At the GGA-PBEsol level, NiB [Cmcm] shows a frequency of the lowest Γ-point optical mode (negative values denote imaginary frequencies) of 207.8 1/cm.

At the PET-OMat-S (machine-learned potential) level, IrV2NbO8 [C2/m] shows a frequency of the lowest Γ-point optical mode (negative values denote imaginary frequencies) of -196.8 1/cm.

At the GGA-PBE level, GaB₅P₆ [P31m] shows a frequency of the lowest Γ-point optical mode (negative values denote imaginary frequencies) of 159.3 1/cm.

According to GGA-PBEsol, SnO₂ [I4₁/amd] (lattice parameters set to TiO₂ values) has a frequency of the lowest Γ-point optical mode (negative values denote imaginary frequencies) of 87.29 1/cm and a mean clamped-ion dielectric constant of 3.560. When unstrained SnO2 (rutile, P42/mnm) is measured, the electronic permittivity is 4 (directional average).

According to vdW-DF, rutile TiO₂ [P4₂/mnm] (+3.6% shear deformation between [110] and [001]) has a frequency of the lowest Γ-point optical mode (negative values denote imaginary frequencies) of -155.9 1/cm.

According to WC, B₂AsSb [P-4m2] has a frequency of the lowest Γ-point optical mode (negative values denote imaginary frequencies) of 152.0 1/cm.

According to r2SCAN meta-GGA, PbSi₅N₈ [R-3m] has a frequency of the lowest Γ-point optical mode (negative values denote imaginary frequencies) of 127.5 1/cm and a mean clamped-ion dielectric constant of 5.756.

According to r2SCAN meta-GGA, YAlO3 [R-3c] (+1.5% biaxial strain in the (0001) plane) has a frequency of the lowest Γ-point optical mode (negative values denote imaginary frequencies) of 67.35 1/cm.